Within transition-state theory on optB88-vdW//r²SCAN+rVV10, the reaction O-H* + HfCpCl3 → O-HfCl3* + CpH (HfCpCl3 = trichloro(cyclopentadienyl)hafnium) at a full inhibitor layer of bis(dimethylamino)dimethylsilane (bound by SiMe2(NMe2)2 + H* → SiC4H12N* + C2H7N; 2.1 per nm²), less one molecule per cell, on OH-terminated amorphous SiO$_2$ (4.1 OH nm⁻²) (cell footprint 1.45 nm², gas pressure set to 10 Pa) (remark: not checked against measurements; one patch of a glass that a learned potential made; the reference layer relaxed to a lower form; the slab has a lower form; with estimated vibrations) is found to have a log10(k/s⁻¹) from the adsorbed state at 250 °C of -2.2.
Within transition-state theory on optB88-vdW//r²SCAN+rVV10, the reaction N-H* + Ru(dmbd)(CO)3 → N-Ru(CO)3(dmbd·H)* (Ru(dmbd)(CO)3 = tricarbonyl(2,3-dimethylbutadiene)ruthenium) on a-Si$_3$N$_4$ slab terminated by NH$_2$ (4.3 nm⁻²) and NH (4.3 nm⁻²) (cell footprint 1.16 nm², gas pressure set to 10 Pa) (remark: r2SCAN+rVV10 missed its lab check on sticking probabilities; a lower path may exist; its edge-sharing tetrahedra may be unusually reactive; one patch of a glass that a learned potential made; the slab has a lower form; with estimated vibrations) is found to have a log10(k/s⁻¹) from the adsorbed state at 250 °C of -3.9.
The reaction O-H* + HfCpCl3 → O-HfCl3* + CpH (HfCpCl3 = trichloro(cyclopentadienyl)hafnium) at a full inhibitor layer of bis(dimethylamino)dimethylsilane (bound by SiMe2(NMe2)2 + H* → SiC4H12N* + C2H7N; 1.7 per nm²) on OH-terminated amorphous HfO$_2$ (6.7 OH nm⁻²) (cell footprint 1.19 nm², gas pressure set to 10 Pa) was studied in transition-state theory on optB88-vdW//r²SCAN+rVV10 (remark: not checked against measurements; one patch of a glass that a learned potential made; with estimated vibrations), where its log10(k/s⁻¹) from the adsorbed state at 250 °C equals 0.9.